Calculated properties

PBE gives Cr4B11 (space group #160) a mass density of 4.81 g/cm3, an energy above the convex hull of competing phases of 48 meV atom⁻¹, a cohesive energy Ec of 6.00 eV/atom and a N(EF) of 0.34 per eV per atom.

HSEsol predicts that Cs2TiO3 (space group #63) has a V/N of 22.6 Å³/atom.

r2SCAN predicts that BaFeOSI (space group C2/m) has a maximum magnetic moment on an individual atom of 3.24 μ_B, a μ0M of 0.00 T and an energy by which FM order is favored over the best competing order of -497 meV per magnetic atom.

optB86b-vdW gives CaRe2O8 (space group #164) an enthalpy of formation of -2.13 eV/atom.

r²SCAN+rVV10 predicts that Be2AlB6 (space group #71) has a V/N of 8.0 Å³/atom.

HSE06 predicts that K2S (space group P63/mmc) has a computed minimum direct band gap of 3.24 eV.

r2SCAN gives Mg2TaB4 (space group #191) a mass density of 5.72 g/cm3, a cohesive energy Ec of 5.52 eV/atom and a N(EF) of 0.285 per eV per atom.

r²SCAN+D4 gives ordered Ga0.5Al0.5Te (space group #33) an enthalpy of formation of -0.29 eV/atom.